Simulation summary

* polar orthorhombic hafnia [#29], F dopant on an O site next to a N dopant on an O site, charge -1, spin 1/2, on the O site with 3 Hf at a mean 2.10 Å and the O site with 4 Hf at a mean 2.18 Å, about C1 symmetry, nucleus: O with 3 Hf at 2.03 to 2.15 Å, 2.15 Å from the atom with the most spin: HSE (remark: this charge is never the stable one; the electron may be partly the host's own) principal ¹⁷O hyperfine value (smallest in size) -9.66 MHz, principal ¹⁷O hyperfine value (middle in size) -9.92 MHz, principal ¹⁷O hyperfine value (largest in size) -26.0 MHz, core-polarization part of the isotropic ¹⁷O hyperfine coupling 3.71 MHz
* zircon-type hafnium orthosilicate, Co dopant on a Hf site, charge +1, spin 3, about C1 symmetry, nucleus: O with 1 Si at 1.64 Å, 1 Co at 1.93 Å and 1 Hf at 2.28 Å, 1.93 Å from the atom with the most spin: HSE (remark: a lower, rearranged state exists; the ground state is unsure) principal ¹⁷O hyperfine value (smallest in size) -12.8 MHz, principal ¹⁷O hyperfine value (middle in size) -16.5 MHz, principal ¹⁷O hyperfine value (largest in size) -20.3 MHz, core-polarization part of the isotropic ¹⁷O hyperfine coupling 3.41 MHz
* beta-Ga2O3 [C2/m], C on O's site next to C on O's site, charge +1, spin 1/2, on the O site with 3 Ga at a mean 1.91 Å and the O site with 3 Ga at a mean 1.91 Å, about Ci symmetry, nucleus: O with 4 Ga at 1.90 to 2.11 Å, 3.18 Å from the atom with the most spin, mean of 2 alike: HSE principal ¹⁷O hyperfine value (smallest in size) -8.12 MHz, principal ¹⁷O hyperfine value (middle in size) -8.27 MHz, principal ¹⁷O hyperfine value (largest in size) -15.2 MHz, core-polarization part of the isotropic ¹⁷O hyperfine coupling 1.67 MHz
* zircon-type ZrSiO₄, F dopant on an O site next to a N dopant on an O site, charge +1, spin 1/2, about Cs symmetry, nucleus: O with 1 Si at 1.63 Å and 2 Zr at 2.12 to 2.33 Å, 2.99 Å from the atom with the most spin, mean of 2 alike: HSE principal ¹⁷O hyperfine value (smallest in size) -1.50 MHz, principal ¹⁷O hyperfine value (middle in size) -1.60 MHz, principal ¹⁷O hyperfine value (largest in size) -7.77 MHz, core-polarization part of the isotropic ¹⁷O hyperfine coupling 1.50 MHz
* α-Al2O3 [R-3c], C on Al's site next to a vacancy of Al, charge +2, spin 2, about C1 symmetry, nucleus: O with 4 Al at 1.87 to 2.00 Å, 9.22 Å from the atom with the most spin: HSE (remark: the ground state is unsure) principal ¹⁷O hyperfine value (smallest in size) -0.90 MHz, principal ¹⁷O hyperfine value (middle in size) -1.15 MHz, principal ¹⁷O hyperfine value (largest in size) -20.0 MHz, core-polarization part of the isotropic ¹⁷O hyperfine coupling 5.27 MHz
* low quartz (silicon dioxide), Hf dopant on a Si site next to the Cu interstitial, charge +2, spin 1/2, about C1 symmetry, nucleus: O with 1 Si at 1.65 Å, 1 Hf at 2.00 Å and 1 Cu at 2.08 Å, 2.08 Å from the atom with the most spin: HSE principal ¹⁷O hyperfine value (smallest in size) -22.8 MHz, principal ¹⁷O hyperfine value (middle in size) -22.9 MHz, principal ¹⁷O hyperfine value (largest in size) -54.1 MHz, core-polarization part of the isotropic ¹⁷O hyperfine coupling 7.76 MHz
* monoclinic zirconium dioxide [#14], Te dopant on an O site, charge +1, spin 1/2, on the O site with 3 Zr at a mean 2.09 Å, about C1 symmetry, nucleus: O with 3 Zr at 2.05 to 2.31 Å, 2.64 Å from the atom with the most spin: HSE (remark: this charge is never the stable one) principal ¹⁷O hyperfine value (smallest in size) -6.26 MHz, principal ¹⁷O hyperfine value (middle in size) -6.37 MHz, principal ¹⁷O hyperfine value (largest in size) -50.6 MHz, core-polarization part of the isotropic ¹⁷O hyperfine coupling 12.5 MHz
* zinc(II) oxide, Pd dopant on a Zn site, charge 0, spin 1, about Cs symmetry, nucleus: O with 4 Zn at 1.98 to 2.00 Å, 3.06 Å from the atom with the most spin: HSE principal ¹⁷O hyperfine value (smallest in size) -3.94 MHz, principal ¹⁷O hyperfine value (middle in size) -4.01 MHz, principal ¹⁷O hyperfine value (largest in size) -7.94 MHz, core-polarization part of the isotropic ¹⁷O hyperfine coupling 0.84 MHz
* HZO [#7], Ta dopant on a Hf site next to the H interstitial, polar orthorhombic phase, Hf and Zr in alternate (001) planes, charge -1, spin 1/2, about C1 symmetry, nucleus: O with 1 Hf at 2.09 Å, 1 H at 2.10 Å, 2 Zr at 2.10 to 2.43 Å and 1 Ta at 2.20 Å, 2.2 Å from the atom with the most spin: HSE principal ¹⁷O hyperfine value (smallest in size) 3.18 MHz, principal ¹⁷O hyperfine value (middle in size) 5.70 MHz, principal ¹⁷O hyperfine value (largest in size) -7.96 MHz, core-polarization part of the isotropic ¹⁷O hyperfine coupling 1.50 MHz
* magnesia, B dopant on a Mg site next to a Ti dopant on a Mg site, charge -1, spin 1, about Cs symmetry, nucleus: O with 5 Mg at 1.98 to 2.06 Å, 4.7 Å from the atom with the most spin: HSE principal ¹⁷O hyperfine value (smallest in size) -2.78 MHz, principal ¹⁷O hyperfine value (middle in size) -2.80 MHz, principal ¹⁷O hyperfine value (largest in size) -4.51 MHz, core-polarization part of the isotropic ¹⁷O hyperfine coupling 0.32 MHz